First-principles data

[RPBE on r2SCAN geometries] monoclinic HfO2(-111) with a hydroxylated surface of 2.3 μ1-OH and 2.3 bridging OH per nm², in which 3.1 OH per nm² were replaced by Cl, recoil ejection of HfCl from the surface, outward normal kick, whole HfCl moiety with shared ligands, anchored by 6 Hf-O, 1 Hf-Cl and 1 Cl-Hf bonds, Hf 2.51 Å below the highest atom, 1.31 nm² cell, 0 K (remark: not checked against measurements): single-point removal energy of neutral HfCl with no geometry optimization = 18.85 eV